Simulation summary

At the rev-vdW-DF2 level, the reaction Rh(acac)3* → Rh(CH3C(O)CHC(CH2)O)(acac)2* + H* on Rh(211) precovered with 10.1 H per nm² (1.78 nm² cell, acac: acetylacetonate) shows a C–H distance in the transition state, breaking bond of 1.42 Å, a magnitude of the imaginary vibrational wavenumber at the saddle point, slab kept rigid of 701 cm-1, a net Bader charge of the adsorbate at the transition state of 0.05 e and a ZPE difference between transition state and initial state of -0.15 eV. At the rev-vdW-DF2 level, the reaction Me-amd* → CH3NC(CH3)NCH2* + H* on Ru(10-15) precovered with 17.7 Si per nm² (1.35 nm² cell, Me-amd: N,N'-dimethylacetamidinate) (remark: the surface itself rearranges; the layer is metastable; a lower path, on which other bonds change too, may exist) shows a C–H distance in the transition state, breaking bond of 1.98 Å, a magnitude of the imaginary vibrational wavenumber at the saddle point, slab kept rigid of 587 cm-1, a net Bader charge of the adsorbate at the transition state of -1.50 e and a ZPE difference between transition state and initial state of -0.21 eV. At the rev-vdW-DF2 level, CHCHCHCHCCH2C* + O* → CHCCHCHCCH2C* + OH* on Ir(100) shows a C–H distance in the transition state, breaking bond of 1.37 Å, a H–O distance in the transition state, forming bond of 1.22 Å, a magnitude of the imaginary vibrational wavenumber at the saddle point, slab kept rigid of 1217 cm-1, a net Bader charge of the adsorbate at the transition state of -1.10 e and a ZPE difference between transition state and initial state of -0.06 eV.